Calculated properties

rev-vdW-DF2 predicts that an ordered monolayer of the thiol C18H38S (R-SH → RS* + ½ H2, R = octadecyl) on bare Nb(110) substrate (4.34 molecules per square nanometre, with 1 in the computational cell) (remark: this kind of calculation missed its lab check; such tilts were far too large) has a chain tilt θt away from the perpendicular to the surface of 37 degrees. harmonic transition-state theory on rev-vdW-DF2 gives SiH2I2* dissociation into SiH2I* and I* on the Si-terminated (112) surface of tetragonal WSi2 with 8.0 preadsorbed Cl atoms per nm² (in-plane cell area 1.24 nm²) (remark: this method missed its lab check on clean surfaces' barriers; the surface itself rearranges; the layer rearranges into a lower form than its reference; the layer has a lower arrangement that the search missed; counts from the reactant's rearranged layer; the top may be too high, as its layer is in a higher form than the reactant's; may include a further rebuilding of the surface; no saddle, and the path may rise further) a lg(k_fwd/s⁻¹) at 200 °C of -14.3, a lg(k_fwd/s⁻¹) at 300 °C of -9.7 and a lg(k_fwd/s⁻¹) at 400 °C of -6.4. r2SCAN gives cubic SrTiO3:Sn (Pm-3m) with Sn_Ti on 3.7% of Ti sites, 6.2×10²⁰ cm⁻³ (periodic charge-neutral doping, pristine r2SCAN lattice constants, SOC not included) (remark: not checked against measurements; forms that distort the whole host were lower) a free carriers per dopant in the host bands of 0.00. PBEsol (partly with r²SCAN force constants) + T-matrix and Boltzmann transport gives Ru on Al's site in wurtzite AlN (space group P63mc) (charge -2, 3 unpaired electrons, no free-carrier scattering, averaged over directions) (remark: the same calculation in r2SCAN missed its lab check on dopants that give free carriers; the defect's scattering is probably a little low; leaves out scattering by the defect's spin or reorientation) a defect density required to reduce the lattice thermal conductivity by 10% at 300 K of 2.1e+18 cm⁻³ and a defect density required to reduce the lattice thermal conductivity by 50% at 300 K of 3.4e+19 cm⁻³. G0W0@ωB97X-D3(BJ)//ωB97X-D3(BJ) predicts that gaseous Ga(CH2SiMe3)Cl2 (name: dichloro(trimethylsilylmethyl)gallium) (remark: not checked against measurements) has an ionisation energy of occupied level 20, counted from the highest, degenerate levels grouped of 27.2 eV. rev-vdW-DF2 gives the reaction SiHCl3* → SiHCl2* + Cl* on Si-terminated tetragonal MoSi2(112) precovered with 2.4 (CH3)3CN per nm² (1.65 nm² cell) (remark: this method missed its lab check on clean surfaces' barriers; the barrier may be too low, as DFT didn't follow the whole path) a transition-state energy relative to the adsorbed reactant of 1.57 eV and a saddle-point energy with respect to the gaseous reactant of 1.20 eV. transition-state theory on r²SCAN+rVV10 predicts that one H2O molecule in non-crystalline Hf2Si2O5N2 (closest guest–host pair H···O at 1.40 Å, in one cell's bottleneck centred 1.69 Å from the nearest atom of the glass without the guest) (remark: not checked against measurements; a learned potential made the glass; bonds of the glass change; for the intact gas, which may also react with the glass; the gas reacts beyond the saddle; a lower path may be missing; uncertain by an order of magnitude or more; a real film may be far more permeable) has a decadic logarithm of the gas permeability coefficient in mol·m⁻¹·s⁻¹·Pa⁻¹ for that cell at infinite dilution and 200 °C of -46.3, a decadic logarithm of the gas permeability coefficient in mol·m⁻¹·s⁻¹·Pa⁻¹ for that cell at infinite dilution and 400 °C of -37.5 and a decadic logarithm of the gas permeability coefficient in mol·m⁻¹·s⁻¹·Pa⁻¹ for that cell at infinite dilution and 900 °C of -28.6. rev-vdW-DF2//r²SCAN+rVV10 predicts that the reaction HF(g) → HF(surface, split or whole) on initially bare 4H-SiC(11-20), after adsorbing 7.5 HF per nm² (1.07 nm² cell) (remark: r2SCAN+rVV10 missed its lab check on metals) has a mean differential reaction energy over the range from zero to this coverage of -3.80 eV and a mean differential reaction energy over the coverage step from 3.7 per nm² to this coverage of -3.77 eV.